Simulation summary

CsVCl<sub>3</sub> [P6<sub>3</sub>/mmc] (+1% biaxial strain in the (0001) plane) was studied in M06-SX (remark: doubtful: the run may have ended in a false, metastable or unconverged electronic or spin state), where its largest local spin magnetic moment μ<sub>spin</sub> equals 2.282 Bohr magnetons. Experimentally, unstrained CsVCl3 (CsNiCl3 type, P63/mmc) has an ordered moment of 1.9 μB (single crystal, for V, extrapolated to 0 K).